[HSE06] FeLaBaO₄ (space group I4mm), neutral antisite barium on the lanthanum sublattice, 35-atom cell: net spin magnetization integrated over the cell = 24 Bohr magnetons, maximum atom-resolved spin moment = 4.061 Bohr magnetons
[HSE06] Ruddlesden–Popper Ta₂SrK₂O₇, neutral oxygen monovacancy (site 1 of 3), 24-atom cell (remark: doubtful): net spin magnetization integrated over the cell = 0.500 Bohr magnetons, maximum atom-resolved spin moment = 0.014 Bohr magnetons
[HLE17] Al₂Sr₃P₄ (space group C2/c), substitutional titanium impurity at the aluminum site, 12.5% Ti: net spin magnetization integrated over the cell = 1 Bohr magnetons, maximum atom-resolved spin moment = 0.945 Bohr magnetons
[r2SCAN] ilmenite cadmium metastannate, substitutional bismuth impurity at the tin site, 1 in 8: net spin magnetization integrated over the cell = 0.926 Bohr magnetons, maximum atom-resolved spin moment = 0.144 Bohr magnetons
[WC] TaLi₂O₃ (space group C2/m), neutral lithium monovacancy (site 3 of 3), 36-atom cell (remark: doubtful: the moment doesn't fit the electron count, so bands are partly filled on this k-mesh): net spin magnetization integrated over the cell = 0.808 Bohr magnetons, maximum atom-resolved spin moment = 0.132 Bohr magnetons
[MS0] Sr₂TeI₂ (space group P3̄m1), substitutional antimony impurity at the tellurium site, 1 in 7: net spin magnetization integrated over the cell = 1.003 Bohr magnetons, maximum atom-resolved spin moment = 0.257 Bohr magnetons
[AM05] TiHf₃Sr₄O₁₂ (space group P1̄), neutral strontium monovacancy (8-fold site), 40-atom cell (remark: doubtful: the moment doesn't fit the electron count, so bands are partly filled on this k-mesh): net spin magnetization integrated over the cell = 0.664 Bohr magnetons, maximum atom-resolved spin moment = 0.130 Bohr magnetons
[N12] L12 Cu₃Pt, substitutional vanadium impurity at the platinum site, 1 in 8 (remark: doubtful): net spin magnetization integrated over the cell = 3.046 Bohr magnetons